Relaxed structures from a DFT study of Ta on Si's site at the C core of the basal 30° Shockley partial in SiC (P63mc)

They can include metastable forms and reference structures, such as a clean host or a free molecule. Learned potentials proposed many of the starting structures, and made any amorphous part.

The defect in the dipole's cell (C448Si447Ta, net moment 1 μB), relaxed in r2SCAN:
896
Lattice="19.1785 -20.1684 -0.681 18.2296 20.1684 0.7312 0 0 12.3107" pbc="T T T"
Si 20.82 -2.2 0.129
C 15.382 -0.336 0.067
Ta 11.807 0.316 0.119
C 17.268 -17.957 0.193
Si 20.832 -17.332 0.197
C 20.899 -5.354 0.24
Si 19.108 -4.731 0.227
C 19.055 -2.836 0.154
C 24.434 -2.799 0.183
Si 15.485 -2.229 0.186
Si 26.21 -2.136 0.195
C 15.551 -15.436 0.286
C 20.884 -15.441 0.25
Si 19.111 -14.81 0.261
C 19.139 -12.914 0.291
C 24.495 -12.918 0.315
Si 15.584 -12.291 0.324
Si 20.923 -12.289 0.292
C 15.593 -10.407 0.324
C 20.932 -10.397 0.302
Si 17.369 -9.775 0.302
Si 22.713 -9.76 0.323
C 17.363 -7.882 0.283
C 22.707 -7.859 0.316
Si 15.583 -7.266 0.299
Si 20.92 -7.244 0.283
C 15.564 -5.381 0.27
Si 13.782 -4.765 0.311
Si 24.475 -4.695 0.277
C 13.734 -2.872 0.27
C 13.805 -12.906 0.364
Si 26.283 -12.298 0.36
C 10.257 -10.394 0.428
C 26.285 -10.396 0.384
Si 12.037 -9.778 0.376
Si 28.069 -9.762 0.45
C 12.034 -7.897 0.358
Si 10.254 -7.286 0.419
Si 26.285 -7.208 0.391
C 10.251 -5.413 0.43
C 26.282 -5.297 0.357
C 28.066 -7.851 0.476
Si 8.474 -4.794 0.512
Si 29.896 -4.697 0.543
Si 10.232 -2.344 0.458
C 10.164 -0.536 0.506
C 31.674 -5.348 0.596
C 8.471 -2.925 0.571
C 29.94 -2.8 0.603
C 3.223 -2.843 0.67
Si 5.003 -2.219 0.658
Si 31.754 -2.191 0.69
C 5.082 -0.323 0.752
C 31.879 -0.297 0.838
Si 3.328 0.314 0.778
Si 8.589 0.271 0.75
Si 35.42 0.321 0.84
Si 30.142 0.344 0.91
C 3.422 2.205 0.876
Si 7.024 2.81 0.948
C 8.808 2.15 1.005
C 30.201 2.241 1.025
Si 33.738 2.844 0.962
C 7.074 4.704 0.998
Si 5.291 5.348 0.967
Si 28.479 2.971 1.142
Si 10.684 5.312 1.118
Si 32.016 5.372 1.07
C 10.686 7.223 1.122
C 28.489 4.826 1.163
Si 26.709 5.419 1.24
C 26.708 7.296 1.232
Si 12.471 7.86 1.202
Si 28.487 7.902 1.173
C 12.464 9.759 1.213
Si 24.926 10.398 1.229
C 24.929 12.279 1.227
Si 12.473 12.926 1.247
C 24.998 2.252 1.313
C 12.496 4.712 1.253
C 23.182 4.752 1.32
Si 16.076 5.35 1.318
Si 21.404 5.373 1.339
C 16.051 7.247 1.278
C 21.383 7.264 1.307
Si 17.828 7.877 1.3
Si 23.153 7.897 1.284
C 17.818 9.766 1.291
C 23.149 9.776 1.267
Si 14.249 10.393 1.259
Si 19.597 10.4 1.292
C 14.253 12.293 1.281
C 19.604 12.293 1.301
Si 17.828 12.916 1.309
Si 23.16 12.91 1.273
C 17.853 14.806 1.341
C 23.176 14.793 1.305
Si 16.082 15.439 1.34
Si 21.412 15.433 1.341
Si 25.075 0.353 1.435
C 14.332 2.181 1.409
C 19.706 2.215 1.422
Si 12.525 2.831 1.356
Si 17.918 2.835 1.418
Si 23.224 2.865 1.368
C 17.864 4.725 1.351
C 16.132 17.334 1.402
Si 17.922 17.964 1.42
C 23.345 -0.297 1.522
Si 19.809 0.319 1.527
C 18.001 19.859 1.499
C 18.06 -0.324 1.563
Si 14.493 0.276 1.619
C 19.928 -17.958 1.722
Si 18.164 -17.329 1.74
C 16.396 -2.852 1.725
C 21.733 -2.823 1.691
Si 18.152 -2.214 1.68
Si 23.503 -2.181 1.686
C 18.213 -15.44 1.794
Si 16.444 -14.807 1.824
Si 21.785 -14.811 1.8
C 21.814 -12.913 1.829
Si 18.25 -12.292 1.834
C 18.26 -10.404 1.839
Si 20.039 -9.769 1.838
C 14.701 -7.892 1.847
C 20.032 -7.873 1.823
Si 18.25 -7.257 1.815
C 18.229 -5.368 1.778
C 23.583 -5.333 1.818
Si 16.444 -4.747 1.79
Si 21.784 -4.718 1.773
C 27.208 -2.72 1.815
Si 12.853 -2.291 1.848
C 12.784 -0.436 1.818
C 16.47 -12.915 1.855
Si 12.923 -12.279 1.914
Si 23.602 -12.289 1.852
C 12.928 -10.403 1.907
C 23.608 -10.393 1.869
Si 14.705 -9.779 1.867
Si 25.392 -9.755 1.914
C 25.388 -7.844 1.919
Si 12.92 -7.282 1.886
Si 23.598 -7.229 1.86
C 12.909 -5.404 1.873
Si 27.192 -4.652 1.902
Si 9.364 -9.778 1.976
C 9.362 -7.903 1.964
Si 7.588 -7.282 2.029
Si 28.965 -7.22 2.033
Si 11.129 -4.797 1.967
C 11.101 -2.912 2.001
C 7.594 -5.409 2.058
C 28.976 -5.315 2.05
Si 5.835 -4.752 2.115
Si 7.642 -2.254 2.146
Si 29.052 -2.158 2.144
Si 32.582 -4.721 2.16
C 5.863 -2.86 2.179
C 32.632 -2.824 2.228
Si 2.348 -2.207 2.221
Si 34.431 -2.2 2.268
C 7.723 -0.356 2.278
C 2.42 -0.312 2.297
Si 0.666 0.319 2.318
Si 5.975 0.297 2.316
Si 27.636 0.55 2.347
C 34.52 -0.306 2.367
Si 32.762 0.329 2.403
Si 4.329 2.829 2.437
C 29.274 -0.293 2.455
C 6.103 2.187 2.455
C 32.844 2.219 2.496
C 4.384 4.721 2.491
Si 9.763 2.732 2.619
Si 31.091 2.86 2.566
C 9.787 4.652 2.624
C 31.124 4.748 2.615
Si 7.993 5.317 2.56
C 8.005 7.229 2.584
C 27.619 2.368 2.704
Si 29.369 5.416 2.694
C 29.376 7.293 2.704
Si 9.789 7.857 2.652
C 9.786 9.761 2.678
Si 11.568 10.397 2.743
Si 25.852 2.917 2.823
C 25.826 4.79 2.797
Si 13.398 5.342 2.795
Si 24.054 5.396 2.843
C 13.376 7.239 2.756
C 18.721 7.255 2.845
C 24.042 7.281 2.82
Si 15.155 7.87 2.805
Si 20.494 7.885 2.844
Si 25.817 7.902 2.777
C 15.144 9.762 2.804
C 20.486 9.77 2.829
C 25.814 9.775 2.76
Si 16.926 10.396 2.827
Si 22.262 10.403 2.81
C 11.569 12.304 2.771
C 16.932 12.292 2.843
C 22.268 12.291 2.814
Si 15.153 12.917 2.83
Si 20.496 12.916 2.841
C 11.599 2.116 2.865
C 22.357 2.229 2.926
Si 15.241 2.821 2.941
Si 20.578 2.847 2.947
C 15.19 4.713 2.858
C 20.527 4.736 2.889
Si 18.746 5.361 2.883
C 15.179 14.809 2.863
C 20.517 14.802 2.874
Si 18.75 15.437 2.89
C 18.795 17.331 2.949
C 26.055 -0.247 2.988
Si 22.449 0.335 3.041
C 17.041 2.204 2.967
C 15.445 -0.344 3.14
C 20.704 -0.312 3.086
Si 17.174 0.307 3.09
C 19.055 -2.837 3.233
Si 20.819 -2.2 3.208
C 17.267 -17.957 3.27
Si 20.828 -17.33 3.275
C 20.882 -15.44 3.329
Si 19.109 -14.809 3.339
C 15.576 -5.392 3.347
C 20.899 -5.355 3.319
Si 19.109 -4.732 3.305
C 24.45 -2.786 3.259
Si 15.509 -2.236 3.262
Si 26.237 -2.117 3.279
Si 11.8 0.217 3.3
C 15.551 -15.436 3.363
C 13.806 -12.907 3.442
C 19.139 -12.914 3.369
C 24.497 -12.92 3.392
Si 15.585 -12.293 3.402
Si 20.923 -12.289 3.37
C 15.594 -10.41 3.4
C 20.931 -10.398 3.38
Si 17.371 -9.777 3.379
Si 22.713 -9.762 3.401
C 12.034 -7.904 3.436
C 17.368 -7.886 3.36
C 22.706 -7.861 3.394
Si 15.59 -7.273 3.376
Si 20.92 -7.245 3.361
C 26.284 -5.297 3.433
Si 13.797 -4.786 3.394
Si 24.48 -4.688 3.354
C 13.773 -2.907 3.355
C 10.256 -10.395 3.507
C 26.286 -10.399 3.461
Si 12.037 -9.783 3.453
Si 28.069 -9.763 3.527
Si 10.251 -7.302 3.493
Si 26.285 -7.208 3.468
C 10.246 -5.438 3.505
C 28.067 -7.852 3.553
Si 8.477 -4.797 3.593
Si 29.894 -4.698 3.625
Si 10.237 -2.337 3.608
C 31.673 -5.349 3.675
C 8.475 -2.921 3.659
C 3.214 -2.845 3.746
C 29.936 -2.802 3.693
Si 4.99 -2.22 3.734
Si 31.749 -2.187 3.775
C 5.051 -0.324 3.822
C 31.86 -0.293 3.934
Si 3.31 0.315 3.85
Si 8.58 0.257 3.869
Si 35.421 0.321 3.917
Si 30.102 0.352 4.006
C 3.417 2.206 3.955
Si 7.027 2.805 4.028
Si 33.738 2.845 4.039
Si 5.294 5.347 4.045
C 8.806 2.138 4.091
C 30.204 2.239 4.109
C 7.077 4.699 4.077
Si 32.017 5.372 4.147
Si 7.108 7.865 4.118
C 10.216 -0.518 4.16
Si 28.474 2.927 4.228
C 28.485 4.801 4.245
Si 10.697 5.3 4.192
C 10.69 7.216 4.197
C 12.501 4.685 4.315
Si 26.711 5.413 4.318
C 26.708 7.292 4.31
Si 12.472 7.859 4.278
Si 28.486 7.903 4.251
C 12.464 9.758 4.29
C 23.149 9.775 4.344
Si 14.249 10.393 4.337
Si 24.926 10.397 4.307
C 24.928 12.278 4.305
Si 12.472 12.926 4.325
C 24.998 2.261 4.388
Si 12.54 2.787 4.405
Si 23.225 2.866 4.444
C 17.866 4.725 4.429
C 23.181 4.753 4.397
Si 16.078 5.349 4.397
Si 21.404 5.373 4.416
C 16.052 7.246 4.355
C 21.383 7.264 4.385
Si 17.828 7.877 4.378
Si 23.153 7.896 4.361
C 17.818 9.766 4.368
Si 19.597 10.399 4.37
C 14.253 12.293 4.359
C 19.604 12.293 4.379
Si 17.828 12.916 4.387
Si 23.158 12.908 4.35
C 17.853 14.805 4.419
C 23.172 14.79 4.382
Si 16.082 15.439 4.417
Si 21.409 15.431 4.418
Si 25.114 0.37 4.496
C 14.361 2.185 4.481
C 19.708 2.215 4.501
Si 17.92 2.836 4.497
C 16.132 17.334 4.479
Si 17.922 17.964 4.498
C 23.365 -0.288 4.584
Si 19.812 0.319 4.611
C 18.001 19.859 4.577
C 12.862 -0.379 4.75
C 18.066 -0.323 4.651
Si 14.551 0.288 4.653
C 19.927 -17.959 4.801
Si 18.163 -17.33 4.819
Si 21.787 -4.717 4.85
C 16.403 -2.853 4.809
C 21.737 -2.82 4.767
Si 18.157 -2.213 4.761
Si 23.508 -2.173 4.759
C 18.212 -15.44 4.873
Si 16.444 -14.807 4.903
Si 21.785 -14.81 4.877
C 16.469 -12.915 4.933
C 21.815 -12.912 4.907
Si 18.25 -12.292 4.913
Si 23.604 -12.292 4.929
C 18.26 -10.405 4.918
C 23.609 -10.394 4.947
Si 14.709 -9.785 4.945
Si 20.039 -9.769 4.916
C 14.709 -7.903 4.925
C 20.033 -7.874 4.902
Si 18.251 -7.257 4.894
Si 23.598 -7.229 4.936
C 12.932 -5.437 4.949
C 18.231 -5.369 4.857
C 23.585 -5.334 4.892
Si 16.447 -4.747 4.87
C 27.199 -2.73 4.896
Si 12.886 -2.279 4.883
Si 12.924 -12.279 4.992
C 12.929 -10.404 4.985
Si 25.393 -9.757 4.99
C 9.362 -7.903 5.045
C 25.389 -7.845 4.996
Si 12.932 -7.301 4.964
Si 11.158 -4.852 5.023
Si 27.189 -4.656 4.981
C 11.176 -3.022 5.029
Si 9.364 -9.779 5.056
Si 7.588 -7.282 5.106
Si 28.965 -7.222 5.11
C 7.59 -5.408 5.134
C 28.974 -5.319 5.129
Si 5.829 -4.756 5.191
Si 32.584 -4.722 5.237
Si 7.605 -2.252 5.215
Si 29.023 -2.147 5.223
C 5.843 -2.869 5.253
C 32.637 -2.827 5.304
Si 2.348 -2.208 5.301
Si 34.434 -2.201 5.345
C 7.612 -0.359 5.325
C 2.422 -0.312 5.381
C 34.527 -0.306 5.443
Si 0.665 0.319 5.4
Si 5.923 0.302 5.385
C 29.162 -0.262 5.516
Si 32.774 0.33 5.472
C 6.096 2.19 5.532
Si 4.327 2.833 5.514
C 32.847 2.22 5.574
Si 31.095 2.862 5.641
C 4.384 4.723 5.567
Si 8 5.313 5.636
Si 9.797 2.738 5.684
C 9.796 4.654 5.699
C 31.125 4.75 5.692
C 8.007 7.225 5.662
Si 9.791 7.854 5.727
C 27.591 2.372 5.778
Si 29.37 5.418 5.764
C 13.374 7.233 5.83
C 29.376 7.294 5.779
C 9.786 9.759 5.754
C 25.814 9.774 5.838
Si 11.568 10.397 5.82
C 11.569 12.304 5.848
C 10.251 -0.524 5.914
C 11.642 2.152 5.934
Si 25.837 2.928 5.898
C 15.191 4.714 5.936
C 25.821 4.797 5.877
Si 13.395 5.33 5.865
Si 24.05 5.4 5.921
C 18.721 7.255 5.924
C 24.04 7.283 5.898
Si 15.154 7.868 5.882
Si 20.494 7.884 5.922
Si 25.816 7.901 5.854
C 15.144 9.76 5.881
C 20.486 9.77 5.907
Si 16.926 10.395 5.905
Si 22.262 10.402 5.889
C 16.932 12.292 5.92
C 22.268 12.291 5.893
Si 15.154 12.917 5.908
Si 20.496 12.915 5.92
C 15.18 14.808 5.94
C 25.948 -0.284 6.045
C 17.043 2.205 6.047
C 22.361 2.23 6.005
Si 15.244 2.824 6.015
Si 20.58 2.847 6.026
C 20.528 4.736 5.967
Si 18.747 5.361 5.962
C 20.517 14.802 5.952
Si 18.75 15.437 5.969
C 18.794 17.331 6.028
Si 22.462 0.335 6.112
Si 27.59 0.554 6.141
C 15.427 -0.337 6.221
C 20.715 -0.312 6.164
Si 11.884 0.259 6.176
Si 17.166 0.309 6.174
C 17.267 -17.957 6.349
C 19.06 -2.836 6.313
C 24.433 -2.799 6.338
Si 15.508 -2.228 6.34
Si 20.823 -2.2 6.287
Si 20.83 -17.331 6.354
C 15.55 -15.436 6.442
C 20.883 -15.441 6.406
Si 19.11 -14.809 6.416
C 19.139 -12.914 6.447
Si 20.923 -12.289 6.447
C 17.366 -7.884 6.439
Si 20.92 -7.245 6.438
C 15.572 -5.385 6.425
C 20.901 -5.354 6.396
Si 19.111 -4.732 6.384
Si 24.474 -4.695 6.432
C 13.763 -2.88 6.424
Si 26.209 -2.136 6.351
C 13.805 -12.907 6.521
C 24.5 -12.924 6.469
Si 15.584 -12.292 6.481
C 15.594 -10.409 6.481
C 20.932 -10.398 6.458
C 26.287 -10.4 6.538
Si 12.036 -9.783 6.532
Si 17.37 -9.776 6.458
Si 22.713 -9.761 6.478
C 12.034 -7.904 6.514
C 22.707 -7.86 6.472
Si 15.587 -7.27 6.454
Si 26.285 -7.208 6.546
C 26.282 -5.297 6.513
Si 13.792 -4.771 6.465
Si 10.261 -2.333 6.498
C 10.256 -10.396 6.585
Si 28.069 -9.764 6.603
C 28.066 -7.852 6.63
Si 10.252 -7.297 6.574
C 10.25 -5.431 6.578
Si 8.482 -4.789 6.66
Si 29.896 -4.697 6.698
C 8.492 -2.909 6.704
C 31.674 -5.348 6.752
C 3.216 -2.845 6.827
C 29.94 -2.8 6.759
Si 4.994 -2.22 6.814
Si 31.754 -2.191 6.846
Si 8.668 0.239 6.774
C 5.059 -0.326 6.914
Si 3.315 0.314 6.939
C 31.88 -0.297 6.993
Si 35.418 0.321 6.997
C 3.419 2.205 7.033
Si 30.142 0.344 7.066
C 8.849 2.114 7.147
Si 7.048 2.788 7.097
Si 33.737 2.844 7.118
Si 5.3 5.34 7.12
C 30.201 2.241 7.181
C 7.088 4.687 7.152
Si 32.016 5.372 7.226
Si 7.109 7.864 7.194
Si 28.479 2.97 7.297
C 28.489 4.826 7.319
Si 10.697 5.304 7.27
C 10.689 7.218 7.275
Si 28.487 7.9 7.329
C 12.501 4.696 7.395
Si 26.709 5.419 7.395
C 16.052 7.247 7.433
C 26.707 7.295 7.388
Si 12.472 7.86 7.353
Si 23.153 7.896 7.439
C 12.464 9.759 7.367
C 17.818 9.766 7.446
C 23.149 9.775 7.423
Si 14.249 10.393 7.414
Si 19.597 10.4 7.448
Si 24.926 10.397 7.385
C 14.253 12.293 7.436
C 24.928 12.278 7.384
Si 12.473 12.926 7.402
Si 23.158 12.908 7.429
C 24.998 2.252 7.47
Si 12.538 2.803 7.475
Si 23.224 2.865 7.525
C 17.865 4.726 7.508
C 23.181 4.752 7.476
Si 16.077 5.351 7.474
Si 21.404 5.373 7.495
C 21.383 7.264 7.463
Si 17.828 7.877 7.456
C 19.604 12.293 7.457
Si 17.828 12.916 7.465
C 17.853 14.805 7.498
C 23.173 14.791 7.462
Si 16.081 15.439 7.496
Si 21.41 15.431 7.497
Si 25.075 0.353 7.591
C 14.352 2.192 7.558
C 19.707 2.215 7.579
Si 17.919 2.836 7.575
C 16.131 17.334 7.558
Si 17.921 17.964 7.577
C 18.066 -0.323 7.726
C 23.345 -0.297 7.68
Si 14.491 0.296 7.716
Si 19.812 0.32 7.687
C 17.999 19.859 7.658
C 21.734 -2.823 7.849
Si 18.156 -2.212 7.839
Si 23.504 -2.181 7.843
C 12.738 -0.358 7.768
C 19.928 -17.959 7.879
Si 18.164 -17.329 7.896
C 18.213 -15.44 7.95
C 18.23 -5.368 7.934
Si 16.446 -4.745 7.947
Si 21.785 -4.718 7.929
C 16.4 -2.851 7.886
Si 12.848 -2.248 7.943
Si 16.445 -14.807 7.98
Si 21.789 -14.813 7.953
C 16.47 -12.915 8.011
C 21.816 -12.915 7.984
Si 18.251 -12.292 7.991
Si 23.604 -12.291 8.005
C 18.26 -10.404 7.996
C 23.609 -10.394 8.023
Si 14.704 -9.778 8.023
Si 20.039 -9.769 7.994
C 14.7 -7.891 8.002
C 20.032 -7.873 7.979
Si 12.919 -7.28 8.038
Si 18.25 -7.256 7.971
Si 23.598 -7.229 8.015
C 12.907 -5.401 8.019
C 23.584 -5.333 7.973
C 27.208 -2.72 7.97
Si 12.923 -12.279 8.071
C 12.928 -10.402 8.064
Si 9.364 -9.777 8.134
Si 25.392 -9.756 8.067
C 9.363 -7.9 8.123
C 25.388 -7.845 8.074
Si 11.13 -4.784 8.089
Si 27.192 -4.652 8.058
C 11.104 -2.888 8.078
Si 7.59 -7.277 8.182
Si 28.966 -7.22 8.187
C 7.598 -5.402 8.207
C 28.976 -5.315 8.205
Si 5.838 -4.75 8.266
Si 32.582 -4.721 8.315
C 5.872 -2.858 8.325
Si 7.656 -2.253 8.281
Si 29.052 -2.158 8.299
C 32.632 -2.824 8.384
Si 2.349 -2.208 8.379
Si 34.431 -2.201 8.424
C 7.782 -0.361 8.361
Si 6.008 0.292 8.441
C 2.42 -0.313 8.46
C 34.519 -0.306 8.524
Si 0.666 0.319 8.478
Si 27.636 0.55 8.502
C 29.275 -0.293 8.61
Si 32.761 0.329 8.559
C 6.119 2.181 8.604
Si 4.339 2.824 8.588
C 4.39 4.717 8.643
C 32.843 2.218 8.652
Si 31.091 2.86 8.722
Si 7.998 5.315 8.713
C 8.005 7.228 8.739
Si 9.787 2.735 8.762
C 9.791 4.655 8.775
C 31.124 4.748 8.77
Si 29.369 5.416 8.85
Si 9.789 7.858 8.804
C 9.786 9.762 8.832
C 27.62 2.368 8.86
Si 13.396 5.347 8.937
C 13.375 7.243 8.906
C 29.376 7.293 8.86
Si 25.817 7.902 8.933
C 25.815 9.776 8.916
Si 11.569 10.397 8.897
C 11.569 12.304 8.926
C 11.63 2.166 9.007
Si 25.852 2.917 8.979
C 15.188 4.716 9.014
C 20.526 4.736 9.045
C 25.827 4.79 8.953
Si 18.745 5.361 9.04
Si 24.054 5.397 8.999
C 18.72 7.255 9.002
C 24.042 7.281 8.976
Si 15.155 7.871 8.96
Si 20.493 7.885 8.999
C 15.145 9.763 8.959
C 20.486 9.77 8.985
Si 16.926 10.396 8.983
Si 22.262 10.403 8.966
C 16.932 12.293 8.998
C 22.268 12.291 8.971
Si 15.153 12.917 8.986
Si 20.496 12.916 8.997
C 15.179 14.809 9.018
C 20.518 14.802 9.031
Si 18.75 15.437 9.047
C 26.056 -0.247 9.144
C 17.036 2.205 9.124
C 22.357 2.23 9.083
Si 15.237 2.825 9.092
Si 20.577 2.847 9.104
C 18.796 17.331 9.106
C 20.703 -0.312 9.245
Si 17.154 0.308 9.239
Si 22.449 0.335 9.199
C 15.407 -0.336 9.274
Si 11.832 0.28 9.26
C 17.268 -17.957 9.426
Si 20.834 -17.333 9.429
C 19.054 -2.836 9.392
C 24.45 -2.786 9.415
Si 15.493 -2.229 9.41
Si 20.818 -2.2 9.366
Si 26.238 -2.117 9.434
C 15.551 -15.436 9.519
C 20.885 -15.442 9.483
Si 19.111 -14.81 9.493
C 19.14 -12.915 9.524
C 24.496 -12.919 9.547
Si 20.924 -12.29 9.524
C 20.932 -10.398 9.535
Si 17.37 -9.775 9.535
C 17.364 -7.883 9.516
C 22.706 -7.861 9.549
Si 15.584 -7.267 9.531
Si 20.919 -7.245 9.516
C 15.567 -5.383 9.501
C 20.898 -5.354 9.475
Si 13.786 -4.77 9.536
Si 19.107 -4.731 9.462
Si 24.481 -4.688 9.509
C 13.745 -2.883 9.481
C 13.806 -12.906 9.598
Si 15.584 -12.291 9.558
Si 26.284 -12.299 9.59
C 15.593 -10.407 9.557
C 26.286 -10.396 9.615
Si 12.036 -9.777 9.609
Si 22.713 -9.762 9.556
C 12.034 -7.896 9.59
Si 10.255 -7.284 9.646
Si 26.285 -7.208 9.622
C 26.284 -5.297 9.588
C 10.256 -10.392 9.663
Si 28.069 -9.762 9.681
C 28.067 -7.851 9.708
C 10.252 -5.409 9.65
Si 8.479 -4.786 9.744
Si 10.24 -2.321 9.672
C 10.246 -0.49 9.664
C 31.673 -5.349 9.83
Si 29.894 -4.698 9.781
C 8.482 -2.912 9.801
C 29.936 -2.802 9.849
C 3.225 -2.842 9.901
Si 5.008 -2.22 9.886
Si 31.748 -2.187 9.93
C 5.092 -0.324 9.966
Si 3.334 0.313 10.002
Si 8.639 0.275 9.986
C 31.859 -0.293 10.089
Si 35.422 0.321 10.073
C 3.426 2.203 10.107
Si 30.102 0.352 10.161
C 8.821 2.153 10.238
Si 7.034 2.807 10.177
Si 33.738 2.845 10.195
C 7.077 4.702 10.229
Si 5.294 5.346 10.198
C 30.204 2.24 10.265
Si 10.688 5.316 10.346
Si 32.017 5.372 10.303
Si 28.474 2.927 10.384
C 28.485 4.801 10.4
C 10.686 7.226 10.352
Si 12.471 7.861 10.432
Si 28.487 7.904 10.407
C 12.464 9.759 10.445
C 24.998 2.261 10.543
Si 12.525 2.841 10.535
C 12.5 4.721 10.464
Si 26.711 5.414 10.474
C 16.05 7.247 10.511
C 21.383 7.265 10.54
C 26.709 7.293 10.465
Si 17.827 7.877 10.534
Si 23.153 7.897 10.516
C 17.818 9.766 10.524
C 23.149 9.776 10.5
Si 14.249 10.394 10.492
Si 19.597 10.4 10.526
Si 24.926 10.399 10.462
C 14.253 12.294 10.514
C 19.604 12.293 10.535
C 24.929 12.281 10.459
Si 12.472 12.926 10.48
Si 17.828 12.916 10.543
Si 23.16 12.91 10.505
C 23.177 14.794 10.536
C 14.336 2.193 10.638
Si 23.224 2.866 10.599
C 17.862 4.725 10.586
C 23.181 4.754 10.552
Si 16.074 5.349 10.553
Si 21.404 5.373 10.572
C 17.853 14.805 10.575
Si 16.082 15.439 10.573
Si 21.413 15.433 10.573
C 16.133 17.334 10.635
C 23.365 -0.289 10.74
Si 25.114 0.37 10.651
C 19.703 2.214 10.658
Si 17.914 2.835 10.654
Si 17.923 17.964 10.654
C 18.001 19.859 10.734
C 12.799 -0.408 10.783
C 18.044 -0.323 10.804
Si 14.509 0.292 10.791
Si 19.799 0.319 10.765
C 21.737 -2.82 10.922
Si 18.145 -2.212 10.916
Si 23.508 -2.174 10.915
C 19.931 -17.96 10.955
Si 18.165 -17.33 10.973
C 18.214 -15.441 11.027
Si 21.786 -14.811 11.032
Si 18.247 -7.255 11.049
C 18.224 -5.366 11.012
C 23.584 -5.333 11.047
Si 16.438 -4.743 11.024
Si 21.786 -4.717 11.005
C 16.384 -2.847 10.962
Si 12.851 -2.283 11.02
Si 16.445 -14.807 11.058
C 16.47 -12.915 11.088
C 21.815 -12.913 11.062
Si 12.924 -12.277 11.147
Si 18.251 -12.291 11.068
Si 23.602 -12.289 11.084
C 12.928 -10.4 11.14
C 18.26 -10.404 11.073
C 23.609 -10.393 11.101
Si 14.705 -9.778 11.1
Si 20.038 -9.768 11.071
Si 25.392 -9.755 11.145
C 14.702 -7.892 11.08
C 20.031 -7.872 11.057
Si 12.923 -7.282 11.117
Si 23.598 -7.228 11.091
C 12.915 -5.407 11.1
Si 27.189 -4.656 11.136
C 27.199 -2.73 11.051
Si 9.366 -9.772 11.21
C 9.366 -7.892 11.198
C 25.389 -7.844 11.151
Si 11.137 -4.805 11.181
C 11.118 -2.94 11.194
Si 7.589 -7.278 11.26
Si 28.965 -7.222 11.266
C 7.595 -5.406 11.286
C 28.974 -5.319 11.284
Si 5.836 -4.751 11.346
Si 32.584 -4.722 11.392
C 5.862 -2.861 11.408
Si 7.635 -2.247 11.372
Si 29.023 -2.147 11.378
C 32.637 -2.827 11.459
Si 2.356 -2.207 11.454
Si 34.434 -2.201 11.5
C 2.436 -0.312 11.531
C 7.696 -0.35 11.48
Si 5.97 0.301 11.531
C 34.526 -0.306 11.598
Si 0.674 0.318 11.553
Si 32.773 0.33 11.627
C 29.162 -0.262 11.671
C 6.104 2.191 11.683
C 32.847 2.22 11.729
Si 4.332 2.83 11.667
C 4.385 4.722 11.722
Si 9.741 2.791 11.84
Si 31.095 2.862 11.796
C 31.125 4.75 11.847
Si 7.982 5.335 11.792
C 7.998 7.24 11.817
C 27.591 2.372 11.933
C 9.766 4.692 11.855
Si 29.371 5.419 11.919
C 29.377 7.295 11.934
Si 9.787 7.859 11.883
C 9.785 9.763 11.91
C 25.821 4.797 12.032
Si 13.392 5.34 12.021
C 13.373 7.239 11.989
Si 15.153 7.87 12.039
Si 25.817 7.904 12.01
C 15.144 9.762 12.037
C 25.816 9.778 11.993
Si 11.568 10.398 11.976
Si 22.263 10.403 12.044
C 11.569 12.304 12.004
C 22.269 12.292 12.047
C 11.577 2.323 12.069
Si 25.837 2.928 12.053
C 15.184 4.712 12.094
C 20.528 4.735 12.122
Si 18.746 5.361 12.117
Si 24.051 5.4 12.076
C 18.721 7.255 12.079
C 24.041 7.284 12.053
Si 20.494 7.885 12.077
C 20.486 9.771 12.062
Si 16.926 10.396 12.06
C 16.932 12.292 12.076
Si 15.154 12.917 12.063
Si 20.497 12.916 12.075
C 15.18 14.808 12.096
C 20.519 14.804 12.107
Si 18.752 15.438 12.124
C 25.949 -0.285 12.2
C 17.03 2.204 12.204
C 22.36 2.23 12.159
Si 15.23 2.82 12.173
Si 20.579 2.847 12.18
C 18.799 17.332 12.182
C 20.71 -0.312 12.315
Si 17.14 0.307 12.328
Si 22.459 0.335 12.266
Si 27.59 0.554 12.296
